Simulation summary

When TiPtCuIn (F-43m) (on the lattice of TiNiCuIn) is calculated with PET-OMat-S (machine-learned potential), the lowest optical phonon at the zone centre (negative if imaginary) is 124.5 cm⁻¹.

We ran r²SCAN on Ga2SiS (I-42d) (+1% uniaxial strain along [100]) and found that its volume is 21.6 Å³/atom.

We ran PBE0 on TiCu2Ag2Se4 (I-42m) (on the lattice of Ag2Cu2TiS4) and found that its computed smallest direct gap is 3.144 eV.

We ran PET-OMAD-S (machine-learned potential) on Zn5MgSe6 (P3m1) and found that its bulk modulus is 59 GPa.

When Cu8Rh (I4/mmm) is calculated with MACE-MPA-0 (machine-learned potential), the volume is 12.3 Å³/atom.

When TiV2Mo (F-43m) is calculated with MS0, the volume is 14.6 Å³/atom.

When SnCdSSe (P-6m2) (on the lattice of CdPbSSe) is calculated with GGA-PBEsol (remark: without LO-TO splitting), the highest zone-center phonon is 210 cm-1.

When Mg4BaGeSi2 (P4/mmm) is calculated with HISS+SOC, the volume is 22.8 Å³/atom.

In the lab, SiO2 (phase not stated) shows a band gap of 9.0 eV (indirect). We ran DFT-LDA on silicon dioxide (SiO2) (C2) and found that its computed band gap is 6.59 eV.

We ran GGA-PBEsol on PbTl2HgCl4 (C2/m) (-3% biaxial strain in the (100) plane) and found that its volume is 29.2 Å³/atom.

When InPd7 (Fm-3m) is calculated with GGA-PBEsol (remark: doubtful), the density of states within about 0.2 eV of the Fermi level is 1.364 states/eV per atom.

We ran v2-sregTM on SnHg2ZnTe4 (P3m1) (remark: doubtful: the gap is so narrow that the bands may be inverted) and found that its electron effective mass is 0.06 m_e.

We ran DD-r2SCANH on ordered Sc0.5Al0.5N (R-3m) and found that its computed band gap is 2.00 eV.

When WSe2O (P4/mmm) is calculated with DFT-LDA, the density of states within about 0.4 eV of the Fermi level is 0.348 states/eV per atom.

When K4H3F (I4/mmm) is calculated with GGA-PBEsol (remark: without LO-TO splitting), the highest zone-center phonon is 636 cm-1.

We ran HISS on V2MgTe4 (C2/m) and found that its hole mass (harmonic mean over directions) is 0.174 m_e and its largest spin moment on one atom is 2.151 μB.